Task: estimate the r2SCAN meta-GGA result for the point defect N_S (site 2 of 2) in BaHf4S8 in R-3m, rhombohedral (1-in-16 replacement).
Answer: density of states within about 0.4 eV of the Fermi level 0.291 states/eV per atom

Q: What does r²SCAN+SOC give for the point defect Cd_Zn in La4Pt3Zn in Pmm2, orthorhombic (1-in-4 replacement)?
A: The density of states within about 0.4 eV of the Fermi level is 0.752 states/eV per atom.

Task: estimate the DFT (PBEsol) result for Sc3HfTi4N8 in C2/m.
Answer: density of states within about 0.4 eV of the Fermi level 0.341 states/eV per atom and energy of mixing from Sc3Hf5N8 and Sc3Ti5N8 in the R-3m structure 16.51 meV/atom

Task: estimate the HSE06 hybrid DFT result for In3AlN2P2 in Pmm2.
Answer: density of states within about 0.4 eV of the Fermi level 0.056 states/eV per atom

Task: estimate the DFT-LDA result for the point defect Sb_Ge in Mg3PtAl3Ge2 in P-62m, hexagonal (1-in-6 replacement).
Answer: density of states within about 0.4 eV of the Fermi level 0.190 states/eV per atom

Q: What does optB86b-vdW give for the point defect Pd_Pt (4-fold site) in Sr2MnPt3Si4 in C222, orthorhombic (1-in-9 replacement)?
A: The density of states within about 0.4 eV of the Fermi level is 0.538 states/eV per atom, the spin polarisation near the Fermi level is -4.81 %, the net spin moment of the cell is 8.619 μB and the largest spin moment on one atom is 2.981 μB.

Task: estimate the r2SCAN meta-GGA result for Al substituting for Zn (site 2 of 2) in Pd12Zn3Bi in P4/mmm (1 in 6).
Answer: density of states within about 0.4 eV of the Fermi level 0.714 states/eV per atom

Q: What does BLYP give for CsCl-type CoFe?
A: The density of states within about 0.4 eV of the Fermi level is 0.925 states/eV per atom, the spin polarisation near the Fermi level is -68.32 % and the largest spin moment on one atom is 2.644 μB.
Experiment gives it an ordered moment of 2.8 μB (for Fe, ordered alloy, approximate, neutron diffraction and magnetization).

Q: What does r²SCAN+rVV10 give for Co2Ni2InSnSb2 in Pmm2, orthorhombic?
A: The density of states within about 0.4 eV of the Fermi level is 0.685 states/eV per atom.

Task: estimate the AM05 result for the point defect Sb_Nb (site 1 of 2) in ZrNb2VN4 in Pmm2, orthorhombic (doped with 12.5% antimony).
Answer: density of states within about 0.4 eV of the Fermi level 0.360 states/eV per atom

Q: What does DFT (PBEsol) give for Zr2BiO2 in I4/mmm, tetragonal (remark: doubtful: it relaxed to a cell whose proportions differ from the given one's by over 8%)?
A: The density of states within about 0.4 eV of the Fermi level is 0.332 states/eV per atom.

Task: estimate the HSE06 hybrid DFT result for the point defect P_N (next to 3 Mo and 2 Zr) in ZrMoN2 in P-6m2, hexagonal (1-in-16 replacement).
Answer: density of states within about 0.4 eV of the Fermi level 0.283 states/eV per atom

Task: estimate the AM05 result for Hf9Ta2NbO3 in P-3m1, trigonal.
Answer: density of states within about 0.4 eV of the Fermi level 0.664 states/eV per atom

Task: estimate the DFT (PBEsol) result for P substituting for Te (next to 1 Ca and 5 La) in CaLa4Te5 in I4/m (1 in 15).
Answer: density of states within about 0.4 eV of the Fermi level 0.553 states/eV per atom

Q: What does HSE12 give for delta′-niobium nitride?
A: The density of states within about 0.4 eV of the Fermi level is 0.202 states/eV per atom.

Q: What does HSE12s give for Zr substituting for Hf in HfCoAl2 in P4/mmm (1 in 8)?
A: The density of states within about 0.4 eV of the Fermi level is 0.348 states/eV per atom and the largest spin moment on one atom is 1.892 μB.

Task: estimate the HSE06 hybrid DFT result for Al substituting for Ga (4-fold site) in SrFeGa4 in Pmma (1 in 16).
Answer: density of states within about 0.4 eV of the Fermi level 0.291 states/eV per atom, spin polarisation near the Fermi level -19.37 % and largest spin moment on one atom 2.537 μB

Q: What does r2SCAN meta-GGA give for Hf4Ru7Ge6 in Im-3m, cubic (remark: doubtful: the average over energy may be far from the value at the Fermi level itself, and can even change the other way)?
A: The density of states within about 0.4 eV of the Fermi level is 0.463 states/eV per atom.

Q: What does HSE06 hybrid DFT give for BaLaSb in I4/mmm, tetragonal?
A: The density of states within about 0.4 eV of the Fermi level is 0.889 states/eV per atom.

Task: estimate the HISS result for Ba5SrZn6Ga2 in P1 (far pair).
Answer: density of states within about 0.4 eV of the Fermi level 0.672 states/eV per atom

Q: What does DFT (PBEsol) give for Sc10Sb3As5Se2 in Pm, monoclinic?
A: The density of states within about 0.4 eV of the Fermi level is 0.293 states/eV per atom and the energy of mixing from Sc5Sb4Se and Sc5As4Se in the I4/m structure is 24.56 meV/atom.

Task: estimate the TM result for the point defect Pt_V in A15 V3Ir (1-in-24 replacement).
Answer: density of states within about 0.4 eV of the Fermi level 0.838 states/eV per atom

Q: What does r²SCAN+rVV10 give for Hf2Zr2FeNiAs2 in Pm, monoclinic?
A: The density of states within about 0.4 eV of the Fermi level is 0.676 states/eV per atom and the energy of mixing from Zr4FeNiAs2 and Hf4FeNiAs2 in the Pm structure is 2.036 meV/atom.

Q: What does DFT (PBEsol) give for ScBiS2(010) surface in C2/c, monoclinic (slab thickness = 3.6 Å) (remark: doubtful)?
A: The density of states within about 0.4 eV of the Fermi level is 0.356 states/eV per atom.